revPBE+D3 gives CsBi$_{3}$Se$_{5}$ in Pnma a calculated band gap of 1.06 eV.